According to r2SCAN with the RPA's correction, a neutral Co monovacancy (V_{Co}) in L12-ordered CoPt3 has a Co vacancy formation energy with RPA correction of 1.51 eV. At the r2SCAN with the RPA's correction level, a neutral Co vacancy in Co2AlSi2 [P-3m1] shows a Co vacancy formation energy with RPA correction of 0.96 eV.